BaSr2Lu2O6 (I4/mmm)
functional: r2SCAN+D3(BJ)-ATM
wavenumber of the lowest-lying optical phonon at the Brillouin zone centre (negative if imaginary): -59.09 cm^-1
mean high-frequency relative permittivity: 3.742
directionally averaged long-wavelength refractive index: 1.934
optical birefringence (extraordinary minus ordinary): 0.059